DFT results

At the r2SCAN meta-GGA level, ThCr2Si2-type YIr₂Si₂ shows a ΔH_f of -1.18 eV per atom.
At the DFT (PBE) level, TlBiTeSe (space group C2/m) shows a ΔH_f of -0.37 eV per atom.
At the DFT (PBEsol) level, TiNbAl₂ (space group I4̄m2) shows a ΔH_f of -0.33 eV per atom.
As measured, ZnSe (F-43m) has a formation enthalpy of -163.18 kJ/mol. According to LAK, zinc selenide (ZnSe) (space group P6₃/mmc) has a ΔH_f of -0.49 eV per atom.
At the DFT (PBEsol) level, RuAu (space group P6̄m2) shows a ΔH_f of 0.52 eV per atom.
At the DFT (PBE) level, PtAuCu₆ (space group Fm3̄m) shows a ΔH_f of -0.10 eV per atom.
At the DFT-LDA level, Ti₂RuCu (space group P4mm) (remark: doubtful: it includes the strain energy of another functional's geometry) shows a ΔH_f of -0.19 eV per atom.
At the SevenNet-l3i5 (machine-learned potential) level, La₂Se₂S (space group P3̄m1) (remark: doubtful: it relaxed to a cell whose proportions differ from the given one's by over 8%) shows a ΔH_f of -1.99 eV per atom.
At the WC level, CsK₂Bi (space group Fm3̄m) shows a ΔH_f of -0.40 eV per atom.
According to DFT-LDA, BeZnS₂ (space group P3m1) has a ΔH_f of -1.01 eV per atom.
According to SevenNet-0 (machine-learned potential), InAuPdCu (space group P3m1) has a ΔH_f of -0.09 eV per atom.
According to revTPSS, TiHfCN (space group P3m1) has a ΔH_f of -1.25 eV per atom.
According to r2SCAN meta-GGA, MgBe₂P₂ (space group P3̄m1) has a ΔH_f of -0.57 eV per atom.
At the DFT (PBE) level, Ru₃Ag (space group P4/mmm) shows a ΔH_f of 0.36 eV per atom.
According to optB86b-vdW, Ni₃PdIn₂ (space group P6̄m2) has a ΔH_f of -0.08 eV per atom.
According to r2SCAN meta-GGA, TiSiC2 (space group P-4m2) has a ΔH_f of -0.19 eV per atom.
According to DFT (PBEsol), ordered Zr₀.₅Ti₀.₅C (space group P4/mmm) (superlattice, 1/1 stacking) has a ΔH_f of -0.83 eV per atom.
At the r2SCAN meta-GGA level, AuInSb (space group P4/nmm) shows a ΔH_f of -0.10 eV per atom.
According to PBEsol+SOC, BaAlGeH (space group P3m1) (remark: doubtful: it includes the strain energy of another functional's geometry) has a ΔH_f of -0.57 eV per atom.
At the DFT (PBE) level, Lu₂HfB₆ (space group R3̄m) (remark: doubtful: it includes the strain energy of another functional's geometry) shows a ΔH_f of -0.79 eV per atom.
According to DFT (PBE), Ir₃Cu (space group P6̄m2) has a ΔH_f of 0.11 eV per atom.
At the DFT (PBE) level, ordered MoGe₀.₅Si₀.₅ (space group Fm3̄m) (remark: doubtful: it includes the strain energy of another functional's geometry) shows a ΔH_f of 0.07 eV per atom.
According to DFT-LDA, ordered In₀.₅Al₀.₅N (space group P3m1) has a ΔH_f of -0.83 eV per atom.
At the r2SCAN meta-GGA level, Ag₂InGe (space group P4/mmm) shows a ΔH_f of 0.16 eV per atom.